V$_2$TaS$_6$ (P2$_1$/m, monoclinic) / r2SCAN+rVV10 / ρ 4.68 g/cc / energy relative to the most stable decomposition products 6 meV/atom / cohesive energy 5.17 eV/atom / density of states at the Fermi level 0.28 per eV per atom
CuErO$_2$ (P6$_3$/mmc, hexagonal) / r2SCAN+U / K$_0$ 134 GPa
Cd$_2$MgRbCsTe$_4$ (Ima2, orthorhombic) / r2SCAN+rVV10 / K$_0$ 20 GPa
Ti$_5$ON$_4$ (R$\bar{3}$m, rhombohedral), spin-orbit: if heavy / DFT-r2SCAN / r2SCAN logarithmically averaged phonon energy ħω_log, with the spin-orbit coupling correction if any 23.3 meV / clean-limit λ$_L$ (r2SCAN, SOC-corrected where applicable) 49 nm / intrinsic coherence length ξ$_0$ (r²SCAN, SOC-corrected where applicable) 11 nm / relative width of the superconducting gap distribution on the Fermi surface in r2SCAN, with any spin-orbit coupling correction 37 % / product λ⟨ω²⟩ of EPC constant and mean square phonon frequency in r2SCAN, with any SOC correction 1382 meV² / depairing current density J$_d$ of the defect-free crystal 373 MA/cm²